Simulation summary

a-InGaZnO4 at a low density of 4.75 g/cm³, O atom (bonded to 2 In and 1 Ga; to 2 In, 1 Ga and 1 Zn without the defect; 3.18 Å from the defect) at an O vacancy holding one H (charge +1; as H on metal; the missing O was bonded to 1 In and 3 Zn; nearest metals Zn at 1.9 Å, In at 1.9 Å, Zn at 2.0 Å, Zn at 3.1 Å and Zn at 3.2 Å)
functional: HSE06 on r2SCAN geometries
remark: such values missed their lab check; a learned potential made the glass
¹⁷O quadrupole coupling C_Q (eQV_zz/h): 4.86 MHz